| Compound | Symmetry | System | Method | Formation energy [eV] |
|---|---|---|---|---|
| In2SeS | Pmn21 | neutral Se vacancy, Se-rich | r2SCAN+rVV10 | 2.50 |
| trigonal In2Hf4CN | No. 164 | neutral vacant N site (Va_N), N-rich | r²SCAN | 4.31 |
| rutile MoO2 | - | neutral vacant Mo site (Va_Mo), Mo-rich | r2SCAN+U | 5.02 |
| orthorhombic InLiS2 | No. 33 | neutral vacant S site (Va_S), S-rich | r2SCAN+rVV10 | 2.45 |
| orthorhombic AgY3S | No. 62 | neutral vacant Ag site (Va_Ag), Ag-rich | r²SCAN | 1.40 |
| rhombohedral In4CdAs4S | No. 160 | neutral vacant S site (Va_S), S-rich | r2SCAN+rVV10 | 2.83 |
| rhombohedral Al4Zr2HfC6 | No. 166 | neutral vacant C site (Va_C), C-rich | r²SCAN | 0.04 |
| tetragonal PtAsBr | No. 131 | neutral vacant Br site (Va_Br), Br-rich | r²SCAN | 1.43 |
| tetragonal ordered CdTe0.25Se0.75 | No. 121 | neutral vacant Cd site (Va_Cd), Cd-rich | r2SCAN+rVV10 | 3.29 |
| monoclinic Mo2MgLa4O12 | No. 12 | neutral vacant Mo site (Va_Mo), Mo-rich | r2SCAN+U | 4.91 |
| orthorhombic VMn2O5 | No. 62 | neutral vacant vanadium site (Va_V), V-rich | r2SCAN+U | 9.55 |
| monoclinic Nb2ThO7 | No. 12 | neutral vacant O site (Va_O), O-rich | r²SCAN | 3.90 |
| monoclinic Ba2GeSe4 | No. 11 | neutral vacant Se site (Va_Se), Se-rich | r2SCAN+rVV10 | 1.73 |
| rhombohedral Zr4PbS8 | No. 166 | neutral vacant S site (Va_S), S-rich | r²SCAN | 3.48 |
| orthorhombic Zn7AgSr2 | No. 38 | neutral vacant Zn site (Va_Zn), Zn-rich | r2SCAN+rVV10 | 0.66 |
| monoclinic NbB3 | No. 15 | neutral vacant Nb site (Va_Nb), Nb-rich | r²SCAN | 2.24 |
| tetragonal AlHg2AgS4 | No. 121 | neutral vacant S site (Va_S), S-rich | r2SCAN+rVV10 | 1.87 |
| cubic BeZn3Te4 | No. 215 | neutral vacant Te site (Va_Te), Te-rich | r2SCAN+rVV10 | 3.44 |
| defect chalcopyrite Ga2MgSe4 | - | neutral vacant Se site (Va_Se), Se-rich | r²SCAN | 2.89 |
| orthorhombic Ca2BiO6As | No. 36 | neutral vacant O site (Va_O), O-rich | r2SCANh | 3.05 |
| orthorhombic NbCu3O4 | No. 62 | neutral vacant O site (Va_O), O-rich | r²SCAN | 3.99 |
| orthorhombic RuCa2O4 | No. 61 | neutral vacant O site (Va_O), O-rich | r²SCAN | 4.02 |
| Sr4Ti5Si4O22 | C2/m | neutral O vacancy, O-rich | r2SCAN+U | 5.03 |
| orthorhombic Ga2BaB2O7 | No. 63 | neutral vacant O site (Va_O), O-rich | HSE | 4.43 |
| monoclinic NbLa2KO6 | No. 12 | neutral vacant La site (Va_La), La-rich | r²SCAN | 13.62 |
| monoclinic ordered AgTe1.5S0.5 | No. 9 | neutral vacant Ag site (Va_Ag), Ag-rich | r2SCAN+rVV10 | 0.18 |
| shandite Sn2Ni3S2 | - | neutral vacant S site (Va_S), S-rich | r²SCAN | 2.31 |
| ZnInAsSe | R3m | neutral Zn vacancy, Zn-rich | r2SCAN+rVV10 | 2.37 |
| HgSnSe | Cmme | neutral Sn vacancy, Sn-rich | r2SCAN+rVV10 | 0.69 |
| trigonal Na2GeTeO6 | No. 163 | neutral vacant O site (Va_O), O-rich | r²SCAN | 3.01 |
| triclinic Fe4Li8O11 | No. 1 | neutral vacant Li site (Va_Li), Li-rich | r²SCAN | 3.15 |
| stannite Ag2CdGeSe4 | I-42m | neutral Se vacancy, Se-rich | r2SCAN+rVV10 | 1.75 |